Computed values

We ran hybrid DFT (HSE06) on tetragonal TaNi₂Al₅ (I4/mmm) (at 6 GPa) and found that its density of states within about 0.2 eV of the Fermi energy is 0.201 states/eV per atom, its Voigt–Reuss–Hill shear modulus is 106.3 GPa, its isotropic Young's modulus in the Voigt–Reuss–Hill (VRH) scheme is 265.2 GPa, its c11 is 314.3 GPa, its c12 is 88.21 GPa and its c13 is 122.3 GPa.
We ran hybrid DFT (HSE06) on orthorhombic NbCr₂InB₄ (Pmmm) (cell parameters taken from VCr₂InB₄) and found that its density of states within about 0.2 eV of the Fermi energy is 0.263 states/eV per atom.
We ran DFT (r2SCAN) on Ag8Fe (I4/mmm) (remark: not the ground state; doubtful: the run may have ended in a false, metastable or unconverged electronic or spin state) and found that its density of states within about 0.2 eV of the Fermi energy is 0.367 states/eV per atom and its spin polarization around the Fermi energy is -32.03 %.
When tetragonal HfAgSiAs (P4/nmm) is calculated with SOGGA, the density of states within about 0.2 eV of the Fermi energy is 0.217 states/eV per atom.
When hexagonal Mg₂NiAl (P6₃/mmc) (-0.75% [11̄00] uniaxial strain) is calculated with DFT (r2SCAN), the density of states within about 0.2 eV of the Fermi energy is 0.319 states/eV per atom, the elastic strain energy is 0.319 meV/atom and the uniaxial stress (+ tensile, − compressive) is -0.858 GPa.
We ran DFT (LDA) on LaLiCu2Ni2 (P-3m1) (+2% biaxial strain in the (10-10) plane) and found that its density of states within about 0.2 eV of the Fermi energy is 0.553 states/eV per atom.
When cubic TiFe₃ (Pm3̄m) is calculated with r2SCAN+SOC (remark: doubtful), the density of states within about 0.2 eV of the Fermi energy is 0.904 states/eV per atom, the largest on-site spin moment is 2.294 μ_B and the largest magnitude of the atomic orbital moment μL is 0.070 μ_B.
When cubic Y₃SiN (Pm3̄m) is calculated with N12, the density of states within about 0.2 eV of the Fermi energy is 0.535 states/eV per atom, the Voigt–Reuss–Hill shear modulus is 74.14 GPa, the isotropic Young's modulus in the Voigt–Reuss–Hill (VRH) scheme is 181.8 GPa, the c11 is 233.4 GPa, the c12 is 49.41 GPa and the c44 is 64.15 GPa.
When rock-salt cadmium telluride is calculated with MS-B86bl, the density of states within about 0.2 eV of the Fermi energy is 0.463 states/eV per atom and the average Fermi velocity is 5.602 10⁵ m/s.
We ran optB86b-vdW on monteponite (cadmium oxide) (+1.6% equibiaxial strain in (001), other strain components zero) and found that its density of states within about 0.2 eV of the Fermi energy is 0.251 states/eV per atom, its average Fermi velocity is 2.149 10⁵ m/s, its elastic strain energy is 5.544 meV/atom and its average in-plane stress (tensile positive) is 4.443 GPa.
When orthorhombic NdNi₄Cu (Cmmm) (-1.5% (001) biaxial strain) is calculated with DFT (PBEsol) (remark: doubtful: the run may have ended in a false, metastable or unconverged electronic or spin state), the density of states within about 0.2 eV of the Fermi energy is 1.857 states/eV per atom, the spin polarization around the Fermi energy is 66.51 % and the elastic strain energy is -6.586 meV/atom.
We ran vdW-DF-C09 on rhombohedral Hf₂NbMn₃ (R3̄m) and found that its density of states within about 0.2 eV of the Fermi energy is 0.906 states/eV per atom, its spin polarization around the Fermi energy is 16.72 % and its largest on-site spin moment is 1.225 μ_B.
We ran DFT (PBEsol) on monoclinic Ni₃Ag₂In (C2) (at 20 GPa) and found that its density of states within about 0.2 eV of the Fermi energy is 0.652 states/eV per atom.
When cubic Hf₂CrMn (Fm3̄m) (-2% [111] uniaxial strain) is calculated with DFT (r2SCAN), the density of states within about 0.2 eV of the Fermi energy is 0.592 states/eV per atom, the average Fermi velocity is 3.512 10⁵ m/s, the spin polarization around the Fermi energy is -72.68 %, the largest on-site spin moment is 2.835 μ_B, the elastic strain energy is 3.550 meV/atom and the uniaxial stress (+ tensile, − compressive) is -3.429 GPa.
When tetragonal VCoGe₂ (P4/nmm) (+1% equibiaxial strain in (001), other strain components zero) is calculated with HISS, the density of states within about 0.2 eV of the Fermi energy is 0.228 states/eV per atom.
We ran DFT (r2SCAN) on Pd2Si (P-62m) (-3% biaxial strain in the (11-20) plane) and found that its density of states within about 0.2 eV of the Fermi energy is 0.191 states/eV per atom, its elastic strain energy is 12.45 meV/atom and its average in-plane stress (tensile positive) is -4.735 GPa.
We ran DFT (r2SCAN) on tetragonal Cd₃BeS₃Se (P4/mmm) and found that its density of states within about 0.2 eV of the Fermi energy is 0.072 states/eV per atom.
When cubic YTiF₆ (Fm3̄m) (+1% (110) biaxial strain) is calculated with DFT (PBEsol), the density of states within about 0.2 eV of the Fermi energy is 0.877 states/eV per atom, the spin polarization around the Fermi energy is 100 %, the largest on-site spin moment is 0.688 μ_B, the elastic strain energy is 1.504 meV/atom and the average in-plane stress (tensile positive) is 1.343 GPa.
When cubic Mo₃Ag (Pm3̄n) is calculated with WC, the density of states within about 0.2 eV of the Fermi energy is 0.803 states/eV per atom.
We ran DFT (PBEsol) on monoclinic K₂Na₂CuPdS₄ (Cm) and found that its density of states within about 0.2 eV of the Fermi energy is 0.255 states/eV per atom.
We ran hybrid DFT (HSE06) on monoclinic Ba₃Al₂In₄ (C2/m) (at 6 GPa) and found that its density of states within about 0.2 eV of the Fermi energy is 0.348 states/eV per atom.
We ran DFT (r2SCAN) on WRh3 (Pm-3m) and found that its density of states within about 0.2 eV of the Fermi energy is 0.671 states/eV per atom and its average Fermi velocity is 4.134 10⁵ m/s.
When tetragonal Au₅Zn₃ (P4/mmm) (+1% (001) biaxial strain) is calculated with hybrid DFT (HSE06), the density of states within about 0.2 eV of the Fermi energy is 0.194 states/eV per atom.
When VRe (Pm-3m) is calculated with revTPSS, the density of states within about 0.2 eV of the Fermi energy is 0.471 states/eV per atom, the average Fermi velocity is 5.190 10⁵ m/s and the relative energy E_rel (reference: Imma structure) is -32.91 meV/atom.
When tetragonal WCo₃ (P4/mmm) is calculated with DFT (PBEsol), the density of states within about 0.2 eV of the Fermi energy is 0.994 states/eV per atom, the spin polarization around the Fermi energy is -39.79 % and the largest on-site spin moment is 1.771 μ_B.
We ran MS-B86bl on rhombohedral tin sesquiselenide (Sn₂Se₃) (R3̄) and found that its density of states within about 0.2 eV of the Fermi energy is 0.295 states/eV per atom.
We ran DFT (PBEsol) on tetragonal Nb₅Mn₄Rh (P4/mmm) and found that its density of states within about 0.2 eV of the Fermi energy is 0.737 states/eV per atom.
We ran DFT (r2SCAN) on trigonal Ta₂Cr₃C₂N₃ (P3m1) and found that its density of states within about 0.2 eV of the Fermi energy is 0.240 states/eV per atom.
When trigonal VNb₂TiN₄ (P3m1) is calculated with DFT (r2SCAN) (remark: doubtful: the average over energy may be far from the value at the Fermi level itself, and can even change the other way), the density of states within about 0.2 eV of the Fermi energy is 0.483 states/eV per atom.
We ran hybrid DFT (HSE06) on monoclinic AgCu₂In₅ (Cm) (-1.6% (001) biaxial strain) (remark: doubtful: the k-mesh, or the interpolation on it, may be too coarse) and found that its density of states within about 0.2 eV of the Fermi energy is 0.286 states/eV per atom.
When AuAl8 (I4/mmm) (+1.5% biaxial strain in the (100) plane, other dimensions held) is calculated with DFT (PBEsol), the density of states within about 0.2 eV of the Fermi energy is 0.342 states/eV per atom, the elastic strain energy is 4.637 meV/atom and the average in-plane stress (tensile positive) is 2.921 GPa.
When L12 TiAl3 (Pm-3m) (-1% uniaxial strain along [110]) is calculated with DFT (LDA), the density of states within about 0.2 eV of the Fermi energy is 0.576 states/eV per atom, the average Fermi velocity is 5.249 10⁵ m/s, the elastic strain energy is 1.115 meV/atom and the uniaxial stress (+ tensile, − compressive) is -2.149 GPa.